{"formula": "PbHgSTe", "sg": "No. 160", "xc": "PBE+D3(BJ)", "calculated energy separation between the highest filled and lowest empty states [eV]": 0.000}